Calculated properties

## an O vacancy holding one H in amorphous In-Ga oxide (In:Ga = 2:1), Fermi level at the conduction band minimum, against ½O2 and ½H2
HSE06 (relaxed in HSE06) results
remark: a learned potential made the glass; not checked against measurements; some of its traps are shallow in r2SCAN, and may ionise in a larger cell
formation energy standard deviation among defect sites, charge -1: 0.47 eV

## a-InGaZnO4 with interstitial H, E_F = E_CBM, μ = ½E(H2)
HSE06 results
remark: a learned potential made the glass; not checked against measurements; some of its traps are shallow in r2SCAN, and may ionise in a larger cell
formation energy standard deviation among defect sites, charge -1: 0.37 eV

## interstitial O in non-crystalline In-Zn oxide of metal ratio In:Zn = 5:1, E_F = E_CBM, μ = ½E(O2)
r2SCAN results
remark: a learned potential made the glass; not checked against measurements, and a related check on crystals missed
formation energy standard deviation among defect sites, charge 0: 0.23 eV
formation energy standard deviation among defect sites, charge -2: 0.30 eV

## H_i in a-In-Ga-Zn-O (In:Ga:Zn = 5:1:6), E_F = E_CBM, μ = ½E(H2)
DD-PBE0 results
remark: a learned potential made the glass; not checked against measurements
formation energy standard deviation among defect sites, charge +1: 0.18 eV
SD over sites of the formation energy E_f in the -1 charge state (non-hydride configurations excluded at -1): 0.29 eV